| crystal | space group | case | method | remark | result | experiment |
|---|---|---|---|---|---|---|
| HfVN2 | P4/mmm | - | LDA | not the ground state | density of states within about 0.2 eV of the Fermi energy 0.795 states/eV per atom; average band velocity magnitude at EF 4.145 10⁵ m/s; spin polarization around the Fermi energy 14.45 %; largest on-site spin moment 0.297 Bohr magnetons | - |
| Co2Al5 | C2/m | - | PBE | - | density of states within about 0.2 eV of the Fermi energy 0.408 states/eV per atom | - |
| GdHgPb | P63/mmc | - | PBEsol | doubtful | density of states within about 0.2 eV of the Fermi energy 0.497 states/eV per atom; spin polarization around the Fermi energy -14.78 % | - |
| W2MoN3 | P-6m2 | +1% biaxial strain in the (0001) plane | PBEsol | - | density of states within about 0.2 eV of the Fermi energy 0.534 states/eV per atom; E(ε) − E(0) 4.257 meV per atom; mean in-plane stress σ∥ (positive = tensile) 6.656 GPa | - |
| Ge5C | P3m1 | - | LDA | - | density of states within about 0.2 eV of the Fermi energy 0.095 states/eV per atom | - |
| Cu3PSb | Pmm2 | - | r²SCAN+D3(BJ) | - | density of states within about 0.2 eV of the Fermi energy 0.337 states/eV per atom | - |
| TiCu | P-6m2 | -1.6% biaxial strain in the (0001) plane | WC | - | density of states within about 0.2 eV of the Fermi energy 0.985 states/eV per atom; average band velocity magnitude at EF 3.142 10⁵ m/s | - |
| La2CuZrS6 | Fm-3m | on the lattice of La2CuTiS6 | PBEsol | - | density of states within about 0.2 eV of the Fermi energy 0.267 states/eV per atom | - |
| AuCu3-type YSn3 | - | -2.4% [111] uniaxial strain | PBEsol | doubtful | density of states within about 0.2 eV of the Fermi energy 0.484 states/eV per atom | - |
| B2 LuAu | Pm-3m | - | PBEsol | - | density of states within about 0.2 eV of the Fermi energy 0.482 states/eV per atom; average band velocity magnitude at EF 7.204 10⁵ m/s | - |
| TaWCN | Pmn21 | - | r2SCAN | - | density of states within about 0.2 eV of the Fermi energy 0.074 states/eV per atom | - |
| InBSb2 | P3m1 | - | SCAN | - | density of states within about 0.2 eV of the Fermi energy 0.225 states/eV per atom; average band velocity magnitude at EF 4.627 10⁵ m/s | - |
| Re2Si | P63/mmc | - | PBEsol | - | density of states within about 0.2 eV of the Fermi energy 0.943 states/eV per atom | - |
| Cu2ZnSnO4 | P-3m1 | -2.4% equibiaxial strain in (0001) | PBE+U | doubtful: the smearing may have much effect on the result | density of states within about 0.2 eV of the Fermi energy 0.577 states/eV per atom; largest on-site spin moment 0.000 Bohr magnetons | - |
| Be2Si | Fm-3m | +0.5% equibiaxial strain in (001) | RPBE+D3 | - | density of states within about 0.2 eV of the Fermi energy 0.137 states/eV per atom; E(ε) − E(0) 0.190 meV per atom; mean in-plane stress σ∥ (positive = tensile) 0.536 GPa | - |
| FeB-type hafnium monosilicide | - | +1.5% equibiaxial strain in (001) | AM05 | - | density of states within about 0.2 eV of the Fermi energy 0.223 states/eV per atom | - |
| PbC6 | P6/mmm | - | LDA | - | density of states within about 0.2 eV of the Fermi energy 0.233 states/eV per atom | - |
| Co4Pd3Ni | Amm2 | -3% equibiaxial strain in (001) | WC | - | density of states within about 0.2 eV of the Fermi energy 0.955 states/eV per atom; spin polarization around the Fermi energy -70.47 %; largest on-site spin moment 1.808 Bohr magnetons | - |
| Ta3W4Ag | Pm | +1% [010] uniaxial strain | PBE | - | density of states within about 0.2 eV of the Fermi energy 0.708 states/eV per atom; E(ε) − E(0) 1.063 meV per atom; uniaxial stress σ (positive in tension) 2.160 GPa | - |
| Ni3Fe | R-3m | +1.5% equibiaxial strain in (0001) | PW91 | - | density of states within about 0.2 eV of the Fermi energy 1.182 states/eV per atom; average band velocity magnitude at EF 2.745 10⁵ m/s; spin polarization around the Fermi energy -71.56 %; largest on-site spin moment 2.632 Bohr magnetons | unstrained Ni3Fe (Cu3Au type (L1_2), Pm-3m): ordered moment 2.97 μB (for Fe, 298 K, neutron diffraction and magnetization) |
| PtNiSi4 | R-3m | - | PBE | - | density of states within about 0.2 eV of the Fermi energy 0.336 states/eV per atom | - |
| Pd4Al3Ge | R3 | - | WC | - | density of states within about 0.2 eV of the Fermi energy 0.209 states/eV per atom | - |
| BaCuP | P63/mmc | - | RPBE+D3+SOC | - | density of states within about 0.2 eV of the Fermi energy 0.139 states/eV per atom | - |
| InAuO | P4/mmm | - | AM05 | - | density of states within about 0.2 eV of the Fermi energy 0.326 states/eV per atom; average band velocity magnitude at EF 6.349 10⁵ m/s | - |